Simulation summary

compound, symmetry, theory, E_f [eV per atom]
CsSi16Te4Zr22, Cmmm, DFT-r2SCAN, -0.93
K8Sc9Zr18O18N18, Cm, DFT-r2SCAN, -2.51
Bi2Se2S, Pnma, r2SCAN+rVV10, -0.43
AlCu2Ni, F-43m, DFT-r2SCAN, -0.27
Ga2Mg17Se24Zn5, Pm, HSEsol, -1.18
Ag4O5Zr, C2/m, DFT-r2SCAN, -1.16
In3O2Y7, Cmmm, DFT-r2SCAN, -1.40
NdTa3O9, P21/m, DFT-r2SCAN, -3.30